Calculated properties

r2SCAN+D3(BJ) gives H4MnSOCl2 in C2, #5 a magnetization M of 0.56 μB/atom.
DFT (r2SCAN) predicts that the (100) surface of GdMn2Si2 in I4/mmm (7.7 Å film) has a magnetization M of 2.95 μB/atom.
DFT (PBEsol) predicts that L12 VNi3 has a magnetization M of 0.26 μB/atom.
DFT (PBEsol) predicts that Co3Pt2Ni3 in Pmmm, #47 has a magnetization M of 1.04 μB/atom.
DFT (r2SCAN) predicts that the (110) face of CsCl-type NpAs (14.6 Å thick layer) has a magnetization M of 1.98 μB/atom.
DFT (PBEsol) predicts that the (010) face of MnRh6Al5 in Cmmm, #65 (12.6 Å thick layer) has a magnetization M of 0.36 μB/atom.
DFT (PBEsol) predicts that PdNi4 in C2/m, #12 has a magnetization M of 0.57 μB/atom.
DFT (r2SCAN) gives TaNbCr3Co in P2/m, #10 a magnetization M of 0.56 μB/atom.